Calculations on the gas-phase dissociative ionization e⁻ + Pt(MeCp)Me → Pt(MeCp)⁺ + CH3 + 2 e⁻ with ωB97M-V//ωB97X-D3(BJ) (remark: not checked against measurements; a ground state's spin is unsure) yield a thermochemical threshold energy at 0 K of 9.59 eV. Calculations on gaseous CoCl2(OH2) (name: aquadichlorocobalt) with ωB97M-V//ωB97X-D3(BJ) (remark: not checked against measurements) yield a vertical ionization energy of 10.03 eV, an adiabatic ionization energy of 9.60 eV, a vertical electron affinity of 1.55 eV, an adiabatic electron affinity (the anion is in loosely held pieces) of 2.18 eV and an anion vertical detachment energy (the anion is in loosely held pieces) of 3.15 eV.